r2SCAN predicts that ZnAg2 (space group P-3m1, no. 164) (non-spin-polarized) has a crystal density of 9.56 g cm⁻³, a cohesive energy of 2.41 eV/atom and a N(E_F) of 0.236 per eV per atom.
r²SCAN+rVV10 predicts that SnHg2Cu2O5 (space group C2/c, no. 15) has a net magnetization of 0.00 Bohr magnetons per atom.